DFT results

At the r2SCAN+U level, SrGdCoMnO6 (P1) shows a cell volume per atom of 11.2 Å³/atom. At the r2SCAN+rVV10 level, Tl(OH)3 (R-3) shows a cell volume per atom of 9.8 Å³/atom. At the DD-RSH-CAM with spin-orbit coupling level, ZnBeSi2N4 (I-4) shows a calculated energy gap of 5.60 eV. At the r2SCAN+rVV10 level, La2BiS5 (P21/m) shows a mass per unit volume of 5.43 g cm⁻³, an E_hull (compound itself excluded from the hull) of 18 meV atom⁻¹ and a cohesive energy Ec of 5.04 eV/atom. At the PBEsol+DMFT at 600 K with a fixed double counting, paramagnetic level, Pt2NiIn (P4/mmm) shows a DMFT spectral gap in the paramagnetic state of 0.0 eV, an effective mass enhancement from dynamical mean-field theory of 1.50, a γ_DMFT per f.u. of 13.5 mJ/(mol K²), a maximum root-mean-square z component of the instantaneous local moment in DMFT of 1.02 μ_B and a maximum persistent local moment μ_loc (one Cartesian component, paramagnetic DMFT) of 0.30 μ_B. At the r²SCAN level, Co2PdIn2 (I4/mmm) shows a formation energy of -0.01 eV/atom. At the r²SCAN level, Ti2MoN4 (Cm) shows a formation energy of -1.31 eV/atom. According to r2SCAN+DMFT at 600 K, paramagnetic, Ti2Si2O7 (P21/c) (double counting: following, bands: r2scan, kelvin: 600) has a maximum persistent local moment μ_loc (one Cartesian component, paramagnetic DMFT) of 0.99 μ_B. At the r²SCAN level, the (311) surface of Ac5Rh2 (C2/c) shows a surface energy of 0.71 J/m^2. According to r2SCAN+rVV10, IrTeF7 (C2) has a cell volume per atom of 14.8 Å³/atom. At the r²SCAN level, ZrGe2N4 (P4122) shows a mass per unit volume of 6.19 g cm⁻³, an E_hull (compound itself excluded from the hull) of 249 meV atom⁻¹ and a cohesive energy Ec of 5.12 eV/atom. At the r2SCAN+DMFT on the frontier bands at 600 K level, Ba4Mo2TcO12 (R-3m) (bands: r2scan, kelvin: 600) shows an instantaneous m_loc along one axis (DMFT, frontier bands) of 2.98 μ_B.